{"compound": "Ba2AuO3Br", "space_group": "No. 63", "method": "HSE06", "theoretical E_gap [eV]": 1.49}
{"compound": "FrCs3Cl4", "space_group": "No. 229", "method": "HSE06", "theoretical E_gap [eV]": 6.48}